Computed values

Within r²SCAN, SrWSiN<sub>4</sub> (P6<sub>3</sub>) is found to have a formation energy from the elements of -1.09 eV per atom.
Within r²SCAN, BaB<sub>6</sub>O<sub>10</sub> (P2<sub>1</sub>) is found to have a B<sub>0</sub> of 173 GPa.
Within r2SCAN with independent particles and HSE06's gap, where absorption reaches 1 per μm, CsAu (Fm-3m) is found to have an optical absorption edge taken at α = 1 μm⁻¹ of 2.50 eV.
Within r2SCAN+rVV10, Y<sub>2</sub>O<sub>2</sub>(O<sub>2</sub>) (C2/m) is found to have a magnetic moment of 0.00 μB/atom.
Within r2SCAN with independent particles and HSE06's gap, at 589 nm, Tl<sub>4</sub>MgNb<sub>2</sub>O<sub>8</sub> (P-31m) is found to have a Δn at 589 nm (for hν < direct E<sub>g</sub>) of 0.012 and a real part of the refractive index at 589 nm (provided the direct gap exceeds the photon energy) of 2.18.
SrRhSi<sub>3</sub> (I4mm) was studied in r²SCAN, where its B<sub>0</sub> equals 105 GPa.
Within r2SCAN+rVV10, IrGa<sub>2</sub> (Fm-3m) is found to have a B<sub>0</sub> of 158 GPa.
CuAsTeSe (P2<sub>1</sub>/m) was studied in r²SCAN, where its magnetic moment equals 0.00 μB/atom.
Within HSE, ZnInGaAs<sub>2</sub>S (Cm) is found to have a theoretical band-gap energy of 1.26 eV.
Within r²SCAN, MgBe<sub>7</sub>O<sub>8</sub> (P3m1) is found to have a shear modulus of elasticity of 126 GPa and an elastic modulus (E) of 313 GPa.
Within HSE, Cu<sub>2</sub>GaBSe<sub>4</sub> (I-4) is found to have a theoretical band-gap energy of 2.11 eV.
Within Meep, on r2SCAN, TiAl<sub>3</sub>B<sub>8</sub> (P6/mmm) is found to have a dense-line contrast of the mask of 98.2 % and a two-pitch best-focus delta of the mask of 6.5 nm.